Calculated properties

| Formula | Space group | System | Method | Mean separation ⟨d⟩ between vanadium and its 7 closest neighbors [Å] |
|---|---|---|---|---|
| VTiB2 | #26 | 1 + 1 superlattice | r²SCAN | 2.306 |